First-principles data

* Au_2 on ML 1T-SnS$_2$, energetically preferred 3D or upright adsorption geometry: r2SCAN+rVV10 shortest Au-Au distance within the cluster 2.48 Å, shortest distance to a surface S atom 2.26 Å, net Bader charge on the cluster -0.10 e, net Hirshfeld spin moment on the cluster 0.0 μB, adhesion energy against the free cluster frozen in this shape (positive if bound) 1.52 eV